Calculated properties

| formula | system | theory | remark | result |
|---|---|---|---|---|
| gaseous ZrF4(NHMe2) | name: (dimethylamine)tetrafluorozirconium | B2GP-PLYP-D3(BJ)//ωB97X-D3(BJ) | not checked against measurements; the ion is at best metastable; a dipole-bound anion wouldn't show in this basis | AEA -0.17 eV |
| gaseous Cr(O)Me2 | name: dimethyloxochromium | ωB97M-V//ωB97X-D3(BJ) | not checked against measurements | AEA 1.69 eV |
| gaseous Cu(nacnac)(NH3) | name: ammine(N,N'-dimethyl-2,4-pentanediiminato)copper | ωB97M-V//ωB97X-D3(BJ) | not checked against measurements; the ion is at best metastable; a dipole-bound anion wouldn't show in this basis | adiabatic electron affinity (optimised anion fragmented but still loosely held together) -0.65 eV |
| gaseous NsBu2 | name: di-sec-butylaminyl radical | r2SCAN-D4//ωB97X-D3(BJ) | this method's mean absolute error is over its lab check's limit | AEA 0.74 eV |
| gaseous NbCl | name: niobium monochloride | CCSD(T)//ωB97X-D3(BJ) | not checked against measurements; a ground state's spin is unsure | AEA 1.07 eV; vertical detachment energy of the anion 1.21 eV |
| gaseous CH2ClBr | name: bromochloromethane | CCSD(T)//ωB97X-D3(BJ) | not checked against measurements | adiabatic electron affinity (optimised anion fragmented but still loosely held together) 0.91 eV |
| gaseous GaO | name: gallium monoxide | r2SCAN-D4//ωB97X-D3(BJ) | this method's mean absolute error is over its lab check's limit | AEA 2.44 eV |
| gaseous Si(CH2tBu)F3 | name: trifluoro(neopentyl)silane | ωB97M-V//ωB97X-D3(BJ) | the ion is at best metastable; a dipole-bound anion wouldn't show in this basis | AEA -0.87 eV |